{"compound": "amorphous SiO2 film surface with an areal OH density of 4.1/nm²", "system": "reaction O-H* + SiMe3(NMe2) → O-SiMe3* + HNMe2 (SiMe3(NMe2) = (dimethylamino)trimethylsilane), 10 Pa gas pressure, 1.45 nm² cell", "method": "transition-state theory on optB88-vdW//r²SCAN+rVV10", "remark": "not checked against measurements; one patch of a glass that a learned potential made; the slab has a lower form", "Arrhenius activation energy for desorption of the gaseous product at 250 °C [eV]": 0.57, "log10 k_des (k_des in s⁻¹) for the gaseous product at 250 °C": 10.3}
{"compound": "amorphous Si3N4 with 4.3×10¹⁴ cm⁻² NH2 and 4.3×10¹⁴ cm⁻² NH", "system": "reaction C6H4N3* + H* → benzotriazole at a full inhibitor layer of benzotriazole (bound by benzotriazole + NH2* → C6H4N3* + NH3; 3.4 per nm²), lateral cell area: 1.16 nm²", "method": "transition-state theory on HSE06-D3(BJ)//r²SCAN+rVV10", "remark": "r2SCAN+rVV10 missed its lab check on layers' densities and losses; its edge-sharing tetrahedra may be unusually reactive; one patch of a glass that a learned potential made; the slab has a lower form", "Arrhenius activation energy for desorption of the gaseous product at 250 °C [eV]": 0.40, "log10 k_des (k_des in s⁻¹) for the gaseous product at 250 °C": 12.2}